{"compound": "Sn at the symmetric Σ5 (210)[001] tilt GB in W (bcc)", "system": "1.11 at/nm² of solute", "method": "PBEsol", "remark": "the same calculation in r2SCAN missed its lab check", "segregation energy at the most favorable segregation site, referenced to the lowest-energy bulk W site (negative means segregation is favorable) [eV]": -1.21}